DFT results

YC2 [C2/c, no. 15] by hybrid DFT (HSE06) => formation energy from the elements -0.30 eV per atom [experimental value: YC2 (I4/mmm): formation enthalpy -26 kcal/mol, or -0.376 eV/atom (298.15 K)]
TaNbSe [I4mm, no. 107] by r2SCAN+D3(BJ)+SOC (remark: doubtful: it includes the strain energy of another functional's geometry) => formation energy from the elements -0.60 eV per atom
LaHfSbO6 [P312] by MACE-MPA-0 (machine-learned potential) => formation energy from the elements -2.93 eV per atom
Ta3W2Mo3 [Pmmm, no. 47] by DFT (r2SCAN) => formation energy from the elements -0.13 eV per atom